{"compound": "K3P (potassium phosphide)", "space_group": "P63/mmc, #194", "method": "DD-RSH-CAM", "calculated band-gap energy [eV]": 1.2}
{"compound": "Mg4Ni6SiP", "space_group": "R-3m", "method": "PBEsol", "calculated density [g cm⁻³]": 5.55, "total density of states (TDOS) at EF [per eV per atom]": 0.30}